Calculated properties

With PBEsol, we obtain for rhombohedral Cu1 Ga1 La1 Pd1 (space group R3m) a ΔE_f of -0.6 eV per atom.
With r2SCAN, we obtain for As incorporated on the Zn sublattice (site 2 of 2) in 4H-ZnS (on 1 of 16 sublattice sites) an a-axis length of 3.821 Å, a c lattice constant of 12.65 Å, an average nearest-neighbor distance at the 4-coordinate dopant site of 2.567 Å and a relative variation of the volume per atom of 2.088 %.
Calculations on the (100) monoclinic Mg1 Pb1 S2 surface (space group C2/m) (film 5.6 angstroms in thickness) with HSE06 yield a theoretical lowest direct bandgap of 2.932 eV.
Calculations on the (100) surface of CrAs2 (space group C2/m) (11.5 Å film) with r2SCAN yield a theoretical band gap of 0.0 eV.
With HSE06, we obtain for the (110) tetragonal Hf2 Pd1 Pt3 surface (space group P4mm) (film 7.2 angstroms in thickness) (remark: doubtful: it includes the strain energy of another functional's geometry) a specific surface energy of 1.5 J/m2.
Calculations on tetragonal Ag1 Ba2 F2 Li1 Te2 (space group P4̄m2) with HSE06 yield an a-axis length of 4.520 Å, a c lattice constant of 9.778 Å, a crystal density of 5.675 g/cm3, an average nearest-neighbor distance ⟨d_NN⟩ of 2.761 Å and an average distance between Ag and its 8 nearest neighbours of 3.022 Å.
Calculations on the (110) tetragonal Mn1 Ta1 Ti2 surface (space group P4/mmm) (film 16.8 angstroms in thickness) with rev-vdW-DF2 yield an electronic density of states near the Fermi level (within about 0.2 eV) of 1.011 states/eV per atom.
With HSE06, we obtain for a neutral N interstitial defect in triclinic C6 Ta3 Ti2 V1 (space group P1̄) (24-atom supercell, referenced to the pure elements) (remark: doubtful: it includes the strain energy of another functional's geometry) an energy of formation of 4.4 eV.